Calculated properties

* NiBe (Pm-3m), face: (1 0 0): r2SCAN γ_(100) for the most stable termination 2.46 J/m2, (100) work function for the energetically most favorable termination 3.27 eV